Calculated properties

crystal	space group	theory	formation energy [eV/atom]
Nb3Ge	P1	r2SCAN	-0.31
Li2La8Si6O24(O2)	#147	r2SCAN	-3.35
Fe6AlMoP8Se8	P1	r2SCANh	-0.25
K3SbO3	#198	r2SCAN+rVV10	-1.71
CaGa2SiO6	P-1	r2SCAN	-2.68
Fe2O(NO3)4	#5	r2SCAN+U+rVV10	-0.62
Zn2NiO4	#12	r2SCAN	-1.33
brannerite-type ZnV2O6	-	r2SCAN	-2.34
Cu17Au5Tl2	#139	r2SCAN	0.02
RaCd2As2	#164	r2SCAN+rVV10	-0.74
WFeAl2Si2	F222	r2SCAN	-0.16
Ga16CON14	#115	r2SCANh	-0.66
KCr15S24	P2/m	r2SCAN	-1.01
Zr24IrO47	P1	r2SCAN	-3.60
Na2Ba4Ca3MgB6N12	Cm	r2SCAN	-1.18
Cd3GeAs2S2	#115	r2SCAN	-0.44
AlNbCl8	#71	r2SCAN+rVV10	-1.66
Rb2Cu2TeS	#59	r2SCAN	-0.77
Co14Al	#136	r2SCAN	0.02
Li2BaGeTe4	I-42m	r2SCAN+rVV10	-1.02
FePt2	#71	r2SCAN	-0.28
K2HfO2(O2)	C2/c	r2SCAN	-2.37
GaTi32O16	#160	r2SCAN	-1.92
In2(CN2)3	#204	r2SCAN	0.02
Hf18Si19	P-4m2	r2SCAN	-0.79
defect zinc-blende Si3P4	-	r2SCAN	-0.14
Na7TlCl8	P4/mmm	r2SCAN+rVV10	-1.99
Ba4LaS5	I4/m	r2SCAN+rVV10	-2.42
K2Cu2HfTe4	#132	r2SCAN	-0.85
Ti2SbN	#63	r2SCAN	-1.17
La6NiW2O13Cl5	#2	r2SCAN+rVV10	-3.10
PbUO4	#57	r2SCAN	-2.67